Computed values

compound, symmetry, case, functional, computed largest gap near E_F [eV], computed energy gap between occupied and unoccupied states [eV]
Cu₂GeSSe₂, Cm, "phosphorus atom occupying a sulfur lattice site (P_S), on 1 of 6 sublattice sites", HSE06, 0.983, 0.000